A complex of a substitutional Y impurity at the Hf site and the H interstitial in monoclinic HfO<sub>2</sub> (P2<sub>1</sub>/c) (overall spin moment 0 μB when the defect charge is 0, 1 μB when it is -1) was studied in HISS (remark: one charge is never the lowest (negative U); the host also self-traps holes; such values missed their lab check), where its vertical optical emission energy, defect to valence band, charge -1 before capture equals 5.21 eV. A substitutional Se impurity at the O site in monoclinic ZrO<sub>2</sub> (P2<sub>1</sub>/c) (oxygen site having 3 zirconium neighbours, mean distance 2.09 Å, excess of spin-up over spin-down worth 0 μB at charge +4 and 1 μB at charge +3, charge +4 relaxed to a metastable form) was studied in HISS (remark: it has rearranged away from the named sites; one charge is never the lowest (negative U); the host also self-traps holes; such values missed their lab check), where its vertical optical emission energy, defect to valence band, charge +3 before capture equals 0.32 eV and its vertical hole photoionization energy of the defect in charge state +4 equals 4.40 eV. A complex of a substitutional Mg impurity at the Al site and a missing O atom in sapphire (Al<sub>2</sub>O<sub>3</sub>) (overall spin moment 1 μB when the defect charge is 0, 0 μB when it is -1) was studied in HSE06 (remark: such energies were too low in their lab check), where its photon energy of vertical emission on electron capture at charge 0, if radiative equals 1.88 eV, its Franck-Condon photoionization energy for electron release from charge -1 equals 5.10 eV, its vertical optical emission energy, defect to valence band, charge -1 before capture equals 3.01 eV and its vertical hole photoionization energy of the defect in charge state 0 equals 6.24 eV.